Compound	Symmetry	System	Method	Remark	Result
bare Cu(111) versus amorphous HfO2 with 6.7 OH per nm²	-	initial uptake of HfCl4 after the inhibitor pyrrole (100 Pa; a full layer wherever it stays), precursor at 10 Pa	transition-state theory on optB88-vdW//r2SCAN+rVV10 (no better than guessing on published processes)	r2SCAN+rVV10 missed its lab check on sticking probabilities; first steps on ideal surfaces, not a film's selectivity; one patch of a glass that a learned potential made; the limits are for a further step that takes 1 s or no time; this approach missed its lab check on selectivity; uptake on Cu(111) is rough; uptake on HfO2 is rough	log10 uptake-rate ratio, Cu(111) over HfO₂, at 150 °C (lower bound) -8.1; upper bound on log10 of the uptake-rate ratio, Cu(111) to HfO₂, at 150 °C 0.0
Ag(H₂O)₅+ + C₂H₇NO = Ag(C₂H₇NO)(H₂O)+ + 4 H₂O (in water)	-	ligand, in any protonation state: ethanolamine	PBE0-D3(BJ)/SMD//B3LYP-D4 with no outer waters	the same calculation in ωB97M-V/SMD missed its lab check; the method's mean absolute error on like measurements is 8.8 log units; a structure keeps a stray imaginary mode	log10 of the stability constant at 25 °C 9.4
an SnS-type monolayer of GeSe	-	at +4% strain along the armchair axis with the other axis held, in a form with the polar displacement turned along the zigzag axis, on the polar form's lattice	r2SCAN	not checked against measurements	relative energy E_rel with the polar configuration as reference 923.72 meV per 4-atom cell
butanal adsorbed on Si0.5Ge0.5(100)-(2×1), with one H on each dimer atom	-	intact molecule, surface coverage 0.82 nm^-2	rev-vdW-DF2//r2SCAN+rVV10	not checked against measurements; one random arrangement of the alloy; at best metastable, as a reacted form is lower in r2SCAN+rVV10	adsorbate binding energy Eb (more negative = stronger binding) -0.33 eV
IrTe₂	#12	crystal structure from r²SCAN, cell edges b, c, a in order of increasing length	PBEsol + Boltzmann transport with a constant mean free path	the same calculation in r2SCAN missed its lab check; so anisotropic that a polycrystal's value can lie far from the mean	ordinary ⟨RH⟩ (295 K, B → 0, orientation average) -3.75 ×10⁻¹⁰ m³/C
second transition state in the aqueous cleavage of the Si-C bond of SiF3-CH3 (a cluster model of a low-k organosilicate) by H3PO4	-	3 further explicit waters, etchant at 1 mol/L, associative path; at this point: Si-O forms, Si-C breaks and H transfer	ωB97M-V/SMD//B3LYP-D4	-	Si-C WBO (bond to leaving group) 0.44; IAO charge on the central Si atom 2.00 e; IAO charge on the leaving C -0.86 e
amorphous InGaZnO4 (cooled at 270 K/ps)	-	Zn atom (neighbours O at 1.92, 1.98 and 2.00 Å; H at 1.70 Å; nearest metal Zn at 2.82 Å; 1.7 Å from the defect) at interstitial H (charge -1; as H on metal; nearest metals Zn at 1.7 Å, In at 1.8 Å, Ga at 2.5 Å, Zn at 3.3 Å and Zn at 3.3 Å)	HSE06 ΔSCF on r2SCAN geometries	not checked against measurements; a learned potential made the glass; usually not the lowest form at this charge; without the cell's charged background, about 0.2 eV higher per unit of positive charge	Zn 2p BE shift vs. mean Zn BE of the defect-free film 0.23 eV
amorphous indium gallium zinc oxide with an atomic ratio of In:Ga:Zn = 4:2:3	-	O atom (bonded to 4 Zn; 2.77 Å from the defect) at interstitial H (charge -1; as H on metal; nearest metals Zn at 1.8 Å, In at 1.9 Å, Zn at 3.0 Å, Zn at 3.1 Å and In at 3.2 Å)	HSE06 on r2SCAN geometries	such values missed their lab check; a learned potential made the glass; usually not the lowest form at this charge	¹⁷O NMR quadrupolar coupling parameter C_Q 2.77 MHz
t-ZrO₂:Y (P42/nmc) with 6.25% Y on the cation sublattice and 1.56% charge-compensating V_O on the O sublattice	-	-1% biaxial strain relative to the polar phase's (001) plane, lowest-energy orientation for this phase, one Zr₃₀Y₂O₆₃ SQS cell	r2SCAN+rVV10	this method missed its lab check	energy relative to the polar orthorhombic Pca2_1 film -2.2 meV per formula unit
bare (110)-oriented molybdenum surface	-	surface Mo atom (bonded to 10 Mo, and to Al of the adsorbate; level with the adsorbate-free surface's top heavy atom; one of 3 alike) beside the adsorbed product of the step AlMe* → Al* + Me* (earlier: AlMe3 monomer dissociates at its bond to Me, then the fragment gives Me to the face), θ = 0.89 nm⁻²	r2SCAN on r2SCAN+rVV10 geometries	the product may have lower forms	initial-state Bader charge of Mo (no core hole) -0.33 e; final-state partial charge on Mo from Bader analysis, including the charge of the core hole -0.78 e; range of initial-state Mo 3d5/2 core-level shifts among like atoms (max − min) 0.22 eV
gas-phase reaction Si(NEtMe)4 + H2O → Si(NEtMe)3(OH) + HNEtMe	-	-	PBE0-D3(BJ)	-	imaginary frequency of the transition state (absolute value) 562 cm⁻¹; d(O-H) of the breaking bond in the transition state 1.327 Å; d(Si-N) of the breaking bond in the transition state 1.906 Å; forming N-H bond length in the transition state 1.154 Å; forming Si-O bond length in the transition state 2.214 Å
AlN (101̄0) surface, NH₂:Al = 1:1 and H:N = 1:1 in the top layer, NH₂ on Al and H on N	-	reaction N-H* + AlMe2Cl → N-AlMeCl* + CH4 (first ligand exchange), surface supercell of 0.93 nm²	r2SCAN+rVV10	-	Al-N internuclear distance across the new bond in the optimized product structure 1.81 Å
adlayer of dmap on Al-terminated θ-CuAl2(001)	-	1.83 nm² cell, dmap: 1-dimethylamino-2-propoxide	RPBE//rev-vdW-DF2	not checked against measurements	average formation energy ΔE_form per adsorbed species at 0.5 adsorbates/nm², with gaseous CH₄, H₂O, NH₃ and H₂ as references 4.50 eV; average formation energy ΔE_form per adsorbed species at 1.1 adsorbates/nm², with gaseous CH₄, H₂O, NH₃ and H₂ as references 4.61 eV; average formation energy ΔE_form per adsorbed species at 1.6 adsorbates/nm², with gaseous CH₄, H₂O, NH₃ and H₂ as references 4.84 eV; average formation energy ΔE_form per adsorbed species at 2.2 adsorbates/nm², with gaseous CH₄, H₂O, NH₃ and H₂ as references 4.95 eV; average formation energy ΔE_form per adsorbed species at 2.7 adsorbates/nm², with gaseous CH₄, H₂O, NH₃ and H₂ as references 5.11 eV; average formation energy ΔE_form per adsorbed species at 3.8 adsorbates/nm², with gaseous CH₄, H₂O, NH₃ and H₂ as references 5.54 eV
step HI* + Br* → HBr* + I* on the (110) facet of W	-	-	non-spin-polarized r2SCAN+rVV10//rev-vdW-DF2 in VASP	the same calculation in rev-vdW-DF2 missed its lab check; these minima needn't be the lowest	intrinsic forward barrier from the minimum immediately before the transition state 0.219 eV; reverse activation barrier from the local minimum immediately after the transition state 0.089 eV
amorphous indium gallium zinc oxide with an atomic ratio of In:Ga:Zn = 1:1:2	-	O atom (bonded to 2 In, 1 Ga and 1 Zn at 1.78 to 2.31 Å), defect-free, melt-quenched sample 6	HSE06 on r2SCAN geometries	such values missed their lab check; a learned potential made the glass	¹⁷O NMR quadrupolar coupling parameter C_Q -3.53 MHz
gaseous NbCl5(NH3)⁻	-	doublet, anion of: amminepentachloroniobium	ωB97X-D3(BJ)	-	Nb partial atomic charge (Hirshfeld) 0.54 e; minimum Hirshfeld atomic charge q(Cl) -0.37 e; maximum Cl partial atomic charge (Hirshfeld) -0.27 e; q_Hirshfeld(NH3) 0.17 e; Hirshfeld spin on Nb 0.81; lowest integrated spin density on a single Cl atom (Hirshfeld partitioning) 0.02